Task: estimate the DFT-PBEsol result for NbIr2 (I4/mmm).
Answer: lowest ω_opt(Γ) (< 0 if imaginary) 80.71 cm⁻¹

Task: estimate the DFT-r2SCAN result for ScPd2 (Fddd).
Answer: a-axis length 5.064 angstrom, b lattice parameter 8.388 angstrom, lattice parameter c 9.354 angstrom, density 8.620 g/cm3 and average nearest-neighbor distance ⟨d_NN⟩ 2.749 angstrom

Task: estimate the r²SCAN+D3(BJ)-ATM result for In2AlGa3P6 (P1) (remark: doubtful: it includes the strain energy of another functional's geometry).
Answer: ΔH_mix relative to InAl2P3 (Cc) and InGa2P3 (Cc) 1.292 meV/atom

Task: estimate the DFT-HSE06 result for Pt2CuAs (Fm-3m) (remark: without LO-TO splitting).
Answer: ω_max(Γ) 177 cm⁻¹

Task: estimate the PET-OMAD-S (machine-learned potential) result for TiNbGe (P-62m) (remark: without LO-TO splitting).
Answer: ω_max(Γ) 337 cm⁻¹

Q: What does DFT-PBEsol give for ordered ZnSi0.75Ge0.25N2 (P1) (at a pressure of 3 GPa)?
A: The computed E_g^dir is 3.185 eV.

Task: estimate the DFT-r2SCAN result for CsAg2Br3 (Immm).
Answer: conduction-band effective mass 0.30 m_0

Task: estimate the DFT-HSE06 result for Mg3BN3 (P4/mmm) (-1.5% biaxial strain in the (001) plane) (remark: without LO-TO splitting).
Answer: ω_max(Γ) 1806 cm⁻¹

Task: estimate the PET-OMAD-S (machine-learned potential) result for LuInTe2 (R3m).
Answer: incompressibility 29 GPa

Q: What does PET-OMAD-S (machine-learned potential) give for B3N2As (I-4m2) ([001] axis strained uniaxially by -3.6%)?
A: The average volume per atom is 8.0 Å³/atom.

Task: estimate the DFT-HSE06 result for ordered Cs0.2K0.4Rb0.4F (C2/m).
Answer: computed band-gap energy 7.66 eV

Task: estimate the DFT-PBEsol result for Al2BP3 (Imm2) (+0.75% biaxial strain parallel to (001)).
Answer: longest Al–X distance (X = first-shell neighbor) 2.373 angstrom and lattice strain Δd/d_0 of the (001) planes -0.609 %